When Y3Ta7O22 (space group #150) is calculated with HSE06, the ε(0) is 27.
We ran r2SCAN on Ca2HfZrO6 (space group #146) and found that its ε(0) is 21.
When Mg2Hf5O12 (space group #2) is calculated with r2SCAN, the ε(0) is 20. Experimentally, Mg2Hf5O12 (phase not stated) has a static permittivity of 22 (polycrystalline single-phase film).
We ran HSE06 on MgZr2O5 (space group #63) and found that its ε(0) is 13.
When Hf2ZrO6 (space group P21/c) is calculated with r2SCAN, the ε(0) is 18.
When ThHf2O6 (space group #14) is calculated with HSE06, the ε(0) is 37.
When rhombohedral perovskite LaAlO3 is calculated with HSE06, the ε(0) is 26. Measurements on LaAlO3 (R-3c) find a static permittivity of 23.4 (single crystal, microwave).
When α-SrTa2O6 is calculated with r2SCAN, the ε(0) is 46. In experiments on SrTa2O6 (phase not stated), the static permittivity is 110.
When A-type Y2O3 (space group P-3m1) is calculated with r2SCAN, the ε(0) is 19. Measurements on Y2O3 (Ia-3) find a static permittivity of 15 (approximate value).
We ran r2SCAN on γ-WO3 and found that its ε(0) is 87. As measured, it has a static permittivity of 300.
When Pb2BeSi2O7 (space group #15) is calculated with r2SCAN, the ε(0) is 19.
We ran r2SCANh on Y2MgZrO6 (space group #14) and found that its ε(0) is 22.
We ran r2SCAN on YAlO3 (space group #185) and found that its ε(0) is 12. Experimentally, YAlO3 (Pnma) has a static permittivity of 16 (300 K, at 10 GHz).
We ran r2SCAN, with HSE06's ε∞ on monoclinic Gd2MoO6 and found that its ε(0) is 18.
When M-SmTaO4 is calculated with r2SCAN, the ε(0) is 19.
When Ba3Ir2O9 (space group #164) is calculated with r2SCAN, with HSE06's ε∞, the ε(0) is 17.
When CaTa2O6 (space group #60) is calculated with r2SCAN, the ε(0) is 16. As measured, CaTa2O6 (phase not stated) has a static permittivity of 21.2 (microwave dielectric ceramic).
We ran r2SCAN on Pb3SnO5 (space group #26) and found that its ε(0) is 24.
We ran r2SCAN+U+rVV10, with HSE06's ε∞ on CuSeO4 (space group #2) and found that its ε(0) is 8.
When ZnHfTa2O8 (space group #3) is calculated with HSE06, the ε(0) is 24.
We ran r2SCAN on CdSc2Ga4TiO12 (space group P-1) and found that its ε(0) is 14.
We ran r2SCAN on sapphire (Al2O3) and found that its ε(0) is 10. As measured, it has a static permittivity of 9.4 (hexagonal).
When Ca2DyTaO6 (space group #146) is calculated with r2SCAN, the ε(0) is 14. In experiments on Ca(Dy0.5Ta0.5)O3 (alloy, perovskite, P21/c), the static permittivity is 30 (ceramic, microwave frequency).
We ran r2SCAN on SrTi2O5 (space group #63) and found that its ε(0) is 18.